{"compound": "Mn4 Mo1 Sc1", "space_group": "F-43m, cubic", "method": "DFT (r2SCAN)", "elastic tensor component C11 [GPa]": 170, "elastic tensor component C12 [GPa]": 47.8, "elastic tensor component C44 [GPa]": 69.2}
{"compound": "Al6 Fe5 Mn1", "space_group": "Cmmm, orthorhombic", "method": "DFT (r2SCAN)", "elastic tensor component C44 [GPa]": 104, "elastic tensor component C55 [GPa]": 104, "elastic tensor component C66 [GPa]": 163}